r2SCAN meta-GGA gives TiPt2CoGe2 (space group P-6m2) (at 3 GPa) a N(E) within ~0.2 eV of EF of 0.609 states/eV per atom, a DOS spin polarization near EF of -12.73 % and a maximum site-projected spin moment of 1.600 μB.
MN15-L predicts that MgNbRh₂ (space group Fm3̄m, no. 225) has a N(E) within ~0.2 eV of EF of 0.795 states/eV per atom and an average Fermi velocity of 2.809 10⁵ m/s.
TM gives Pt3Sn (space group Fm-3m) a N(E) within ~0.2 eV of EF of 0.459 states/eV per atom and an average Fermi velocity of 7.638 10⁵ m/s.
WC predicts that Sc₂Ir₂Zn (space group Immm, no. 71) has a N(E) within ~0.2 eV of EF of 0.536 states/eV per atom.
vdW-DF-cx gives La₄RhCu₃ (space group Pmm2, no. 25) a N(E) within ~0.2 eV of EF of 0.956 states/eV per atom.
GGA-PBEsol gives Zr₄NiIrGe₂Si₂ (space group Cm, no. 8) a N(E) within ~0.2 eV of EF of 0.511 states/eV per atom.
N12 predicts that 2H-NbS₂ (space group P6₃/mmc, no. 194) (+2.25% biaxial strain in the (0001) plane, other dimensions held) has a N(E) within ~0.2 eV of EF of 1.023 states/eV per atom.
v2-sregTM gives HgRhSi₂ (space group P4/nmm, no. 129) a N(E) within ~0.2 eV of EF of 0.296 states/eV per atom.
GGA-PBEsol predicts that Au₂Nb₂SeS₅ (space group Cm, no. 8) has a N(E) within ~0.2 eV of EF of 0.066 states/eV per atom.
r2SCAN meta-GGA predicts that Nb8Pd (space group Fmmm) has a N(E) within ~0.2 eV of EF of 0.922 states/eV per atom, a Hill-averaged shear modulus GH of 51.91 GPa, a modulus of elasticity (Hill average) of 142.2 GPa, a polycrystalline Poisson's ratio ν (Hill average) of 0.370, a polycrystalline P-wave velocity of 5.318 km s⁻¹ and an aggregate shear-wave velocity VS of 2.415 km s⁻¹.
r2SCAN meta-GGA gives Mn₂Al (space group I4/mmm, no. 139) (-1% biaxial strain in the (110) plane) a N(E) within ~0.2 eV of EF of 0.910 states/eV per atom, an average Fermi velocity of 2.307 10⁵ m/s, an elastic strain energy of 3.313 meV per atom and an average in-plane stress (tensile positive) of -4.878 GPa.
r2SCAN+SOC predicts that Ta₂Zn₂C (space group R3̄m, no. 166) (on the lattice of Ta2Au2C) has a N(E) within ~0.2 eV of EF of 0.412 states/eV per atom.